Calculated properties

1. 1 ML H on diamond(111), i.e. one H atom per top-layer C atom, etch step (*C)3CH + NF2(g) → (*C)3C• + NHF2(g) (NF2• taking H), 0.88 nm² cell: r2SCAN+rVV10 (remark: a state is metallic, and so sensitive to the k-mesh) change in zero-point energy from the adsorbed reactant to the transition state -0.14 eV, ΔZPE for reactant adsorption 0.02 eV
2. AgCl bulk phase (space group Fm-3m), etch reaction AgCl(s) + HBr(g) → AgBr(g) + HCl(g): HSE06-D3(BJ)//r2SCAN+rVV10 (remark: only r2SCAN+rVV10 has a lab check's verdict) overall reaction energy per atom removed 2.09 eV